Simulation summary

1. N₂H₄* + CH₃O* → CH₃OH* + NH₂NH* on HfN(100) (Hf/N termination): rev-vdW-DF2 r(N···H) of the scissile bond in the transition structure 3.35 Å, dTS(H-O), forming bond 0.98 Å, magnitude of the imaginary vibrational wavenumber at the saddle point, slab kept rigid 61 cm-1, net Bader charge of the adsorbate at the transition state -0.75 e, zero-point energy contribution to the forward activation barrier -0.04 eV
2. N₂H₄* decomposition to NH₂NH* and H* on the (211) face of rhodium carrying 1.7 acetylacetonate groups per square nanometer, 1.78 nm² cell, acac: acetylacetonate: rev-vdW-DF2 r(N···H) of the scissile bond in the transition structure 1.58 Å, magnitude of the imaginary vibrational wavenumber at the saddle point, slab kept rigid 878 cm-1, net Bader charge of the adsorbate at the transition state 0.00 e, zero-point energy contribution to the forward activation barrier -0.26 eV
3. the reaction (CH3)3CNH2* → (CH3)3CNH* + H* on Mo(110) precovered with 10.7 O per nm², 1.12 nm² cell: rev-vdW-DF2 (remark: the layer has a lower arrangement that the search missed; the barrier may be too high, as the path starts above the reactants' lowest state; the layer rearranges into a higher form than its reference, and a lower one may exist) r(N···H) of the scissile bond in the transition structure 1.51 Å, magnitude of the imaginary vibrational wavenumber at the saddle point, slab kept rigid 1189 cm-1, net Bader charge of the adsorbate at the transition state -0.19 e, zero-point energy contribution to the forward activation barrier -0.20 eV